{"formula": "InGa2As3", "sg": "Cc, no. 9", "case": "iron dopant on a gallium site", "xc": "the study of a defect (r2SCAN+rVV10, against HSE06's band edges)", "formation energy of the defect with the Fermi level at mid-gap, under growth conditions that favour it [eV]": 0.97, "ΔH_f of the defect at E_F = E_VBM + E_g/2 on its energetically preferred site, in its most favorable growth limit [eV]": 0.97}